Computed values

* monoclinic Ca$_2$AlVO$_5$ [Cm]: DFT-HSE06 theoretical band-gap energy 2.64 eV
* Ta3WRu [Cmcm], 99Ru Mössbauer spectrum: DFT-r2SCAN Ru Mössbauer isomer shift with respect to ruthenium metal 0.01 mm/s, quadrupolar coupling constant at the Ru nucleus 0.14 mm/s, zz component of the Ru electric-field-gradient tensor in its principal axis system 1.78 ×10²¹ V/m², Ru quadrupolar asymmetry parameter η$_Q$ 0.70
* cubic NbNi$_3$Se$_4$ [P$\bar{4}$3m]: DFT-HSE06 largest absolute integrated magnetization in any Ni atomic sphere 0.95 Bohr magnetons
* triclinic Zn$_2$FeWO$_6$ [P1]: r²SCAN+U shifted to the HSE06 gap refractive index n (λ → ∞) 2.29, high-frequency dielectric constant 5.24, index of refraction at 589 nm 2.49, long-wavelength birefringence 0.091, birefringence at 589 nm 0.217, E$_{onset}$ (direct absorption, α = 1/μm) 2.20 eV